We ran DFT-r2SCAN on the tetragonal SrLa5Ni2N6(111) surface in P4/mmm and found that its work function Φ is 2.01 eV.